DFT results

Q: What does LAK on r2SCAN geometries give for a Zn atom (bonded to 4 O; 3.51 Å from the defect) at interstitial H (charge -1; as H on metal; nearest metals In at 1.8 Å, Ga at 2.7 Å, Zn at 2.8 Å, Ga at 3.1 Å and In at 3.3 Å) in amorphous InGaZnO4 of low density (4.75 g/cm³) (remark: such values missed their lab check; a learned potential made the glass; usually not the lowest form at this charge; the sign means little, as η is near 1)?
A: The ⁶⁷Zn C_Q is 30.7 MHz.